Simulation summary

crystal	case	theory	remark	WF of the uncoated surface [eV]
adsorbate-free Ag(111) surface	ordered monolayer of the amine C18H39N (R-NH2 → RNH2*, R = octadecyl), 3.97 molecules per nm², 2 per cell	r2SCAN+rVV10 on rev-vdW-DF2 geometries	not checked against measurements	4.55
adsorbate-free RuAl(110)	ordered monolayer of the amine C12H27N (R-NH2 → RNH2*, R = dodecyl), 3.99 molecules per nm², 1 per cell	optB88-vdW on rev-vdW-DF2 geometries	not checked against measurements; r2SCAN+rVV10's magnetism here may be an artefact; noisy by about 0.05 eV	4.92
adsorbate-free NiAl(110)	ordered monolayer of the thiol C12H10S (R-SH → RS* + ½ H2, R = biphenyl-4-yl), 3.46 molecules per nm², 2 per cell	optB88-vdW on rev-vdW-DF2 geometries	not checked against measurements; noisy by about 0.05 eV	4.89
adsorbate-free TiN(100)	ordered monolayer of the phosphonic acid C11H23O3P (R-PO(OH)2 → RPO3H* + ½ H2, R = undec-10-enyl), 3.74 molecules per nm², 1 per cell	optB88-vdW on rev-vdW-DF2 geometries	not checked against measurements; noisy by about 0.05 eV	3.20
bare CoSi2(111), ending in a Si-Co-Si trilayer	ordered monolayer of the phosphonic acid C18H39O3P (R-PO(OH)2 → RPO3H* + ½ H2, R = octadecyl), 4.1 molecules per nm², 2 per cell	rev-vdW-DF2	not checked against measurements	5.32
adsorbate-free Ti(0001) surface	ordered monolayer of the thiol C4H10S (R-SH → RS* + ½ H2, R = butyl), 3.85 molecules per nm², 2 per cell	optB88-vdW on rev-vdW-DF2 geometries	not checked against measurements; r2SCAN+rVV10's magnetism here may be an artefact; noisy by about 0.05 eV	4.58
bare WC(0001), ending in W	ordered monolayer of the carboxylic acid C11H5F17O2 (R-COOH → RCOO* + ½ H2, R = 1H,1H,2H,2H-perfluorodecyl), 2.28 molecules per nm², 1 per cell	BEEF-vdW on rev-vdW-DF2 geometries	not checked against measurements	5.11
bare Cu(100)	ordered monolayer of the thiol C6HF5S (R-SH → RS* + ½ H2, R = pentafluorophenyl), 2.63 molecules per nm², 1 per cell	BEEF-vdW on rev-vdW-DF2 geometries	not checked against measurements	4.74
adsorbate-free Ir(111) surface	ordered monolayer of the sulfonic acid C8H18O3S (R-SO3H → RSO3* + ½ H2, R = octyl), 5.24 molecules per nm², 1 per cell	BEEF-vdW on rev-vdW-DF2 geometries	not checked against measurements	5.72
bare Al(111)	ordered monolayer of the carboxylic acid C12H24O3 (R-COOH → RCOO* + ½ H2, R = 11-hydroxyundecyl), 4.84 molecules per nm², 1 per cell	rev-vdW-DF2	not checked against measurements	4.32